Task: estimate the r2SCAN meta-GGA result for the Ba-Ag-Al compound Ba3Ag2Al7 (R-3m, No. 166).
Answer: width of the photon-energy range with hyperbolic dispersion 0.00 eV and absorptive part ε2 of the interband dielectric function averaged from 800 to 2500 nm 37

Task: estimate the r2SCAN meta-GGA result for the Sc-Rh-Zn compound Sc3Rh2Zn (P4/mmm, No. 123) (remark: metallic, and in good metals electrons carry most of the heat).
Answer: ratio of bulk modulus to shear modulus 2.14, speed of longitudinal sound waves 5.43 km/s, transverse sound velocity 2.91 km/s, Debye sound velocity vD 3.25 km/s, ΘD 375 K and minimum lattice thermal conductivity κ_min 0.94 W/mK

Q: What does r2SCAN+rVV10 give for the rubidium terbium silver telluride RbTb2Ag3Te5 (Cmcm, No. 63)?
A: The tellurium 5s band centre (filled states only, valence band top at zero) is -11.17 eV, the Te 5p PDOS per atom integrated over occupied states is 4.7 and the tellurium 5p band centre (filled states only, valence band top at zero) is -2.59 eV.

Q: What does HSE06 hybrid DFT give for RbTiSbO4 (P21/m, No. 11)?
A: The calculated Eg (direct) is 4.38 eV, the calculated band gap including spin-orbit coupling is 4.15 eV and the calculated smallest same-k valence-to-conduction gap with SOC is 4.37 eV.